Simulation summary

Sr2Pd4InSn in P-3m1
functional: r2SCAN meta-GGA
electronic density of states N(E_F) with SO coupling: 0.47 per eV per atom